Simulation summary

Within r²SCAN, a (110)-oriented surface of cubic YCr2Al20 in Fd-3m, no. 227 (terminated by 2 Al over 5 Al) is found to have a vacuum work function of 4.4 eV.
A (101)-oriented surface of tetragonal SrCrF4 in I4/mcm, no. 140 (terminated by F over Sr, from the bulk band edges) was studied in HSE, where its electron affinity equals 0.3 eV.
Within r²SCAN, a (001)-oriented surface of orthorhombic Sr2RuO5 in Pnma, no. 62 (terminated by Sr over O) is found to have a site-projected magnetic moment of the outermost Ru atoms of 0.93 Bohr magnetons.
Within HSE, Cl replacing O in orthorhombic barium yttrium oxide in Pnma, no. 62 (4c site (0.38, 0.25, 0.52)) is found to have a (+1/0) thermodynamic transition level above the valence band edge of 4.82 eV and a donor ionization energy (+1/0) of 0.03 eV.
Within HSE, a (331)-oriented surface of antifluorite dipotassium hexachloroplatinate in Fm-3m, no. 225 (terminated by 2 Cl (out of KCl3) over KCl (out of KCl3) and Pt, from the bulk band edges) is found to have an ionization potential of 8.1 eV.
A (110)-oriented surface of cubic Sr6In2N in Fm-3m, no. 225 (terminated by 2 Sr over Sr2In2N) was studied in r²SCAN, where its direction-averaged surface stress (tensile positive) equals 0.1 N/m.
Within r²SCAN, a (01-12)-oriented surface of rhombohedral K2PbCr2O8 in R-3m, no. 166 (terminated by O over K) is found to have a lowest empty surface level below the bottom of the conduction band of 0.10 eV and a direction-averaged surface stress (tensile positive) of 0.6 N/m.
Within r²SCAN, a (110)-oriented surface of cubic Ti6AuGa in Pm-3, no. 200 (terminated by half a layer of Ti over 2 Ti and AuGa) is found to have an outward relaxation of surface Ti atoms relative to the slab center of -0.28 Å.
Zr on Si's site in 3C-SiC in F-43m (in the growth that favours it most) was studied in r²SCAN with HSE06 band edges, where its formation energy (charge 0, Fermi level at VBM) equals 3.51 eV.
Within r²SCAN with HSE06 band edges, Al replacing Zr in tetragonal Hf3ZrO8 in I-42m, no. 121 (Δμ at the growth limit of lowest defect ΔHf) is found to have a formation energy ΔEf with the Fermi level at the center of the bandgap of 0.32 eV.
A (10-4)-oriented surface of monoclinic KNdGeS4 in P2_1, no. 4 (terminated by K (out of K2Nd2Ge2) over S, half a layer of K2Nd2Ge2, 3 S, S, 3 S, KNd2Ge2 (out of K2Nd2Ge2) and 3 S) was studied in r²SCAN+rVV10, where its surface formation energy equals 0.4 J/m2.
In replacing Cd in hexagonal cadmium monosulfide in P6_3mc, no. 186 (at (0, 0, 0), Wyckoff 2a) was studied in r²SCAN+rVV10 with HSE06 band edges, where its (+1/0) thermodynamic transition level above the valence band edge equals 2.15 eV and its donor ionization energy (+1/0) equals 0.03 eV.